Q: What does r2SCAN+rVV10 shifted to the HSE06 gap give for KFeAs in P4/nmm?
A: The calculated onset above band gap is 0.05 eV, the onset of direct absorption at 10 per μm is 2.01 eV, the direct absorption at 589 nm is 15 per μm and the efficiency of an ideal solar cell 0.5 μm thick by direct absorption is 30.2 %.

Q: What does r2SCAN+rVV10 give for tetragonal Tl2CdGeTe4 in I-42m, No. 121?
A: The electrons per atom (filled shells, Tl 6s) is 1.9, the band centre from the valence band top (filled shells, Tl 6s) is -4.96 eV, the electrons per atom (filled shells, Tl 6p) is 1.2, the electrons per atom (filled shells, Cd 4d) is 10, the band centre from the valence band top (filled shells, Cd 4d) is -8.67 eV and the electrons per atom (filled shells, Ge 4s) is 1.4.

Q: What does DFT (r2SCAN) give for Rb2KAlF6 in Fm-3m?
A: The gap slope with pressure is 149 meV/GPa, the calculated gap slope with log volume is -6.77 eV, the calculated least direct gap slope with log volume is -6.77 eV and the hydrostatic bulk modulus is 45.3 GPa.

Task: estimate the DFT (r2SCAN) result for tetragonal LaIr2SnSb in P4/nmm, No. 129.
Answer: field gradient Vzz (La) 6.20 ×10²¹ V/m², field gradient's asymmetry (La) 0.00, quadrupole coupling size (La) 30.9 MHz, highest NQR line (La) 6.62 MHz, field gradient Vzz (Sn) -8.67 ×10²¹ V/m² and field gradient's asymmetry (Sn) 0.00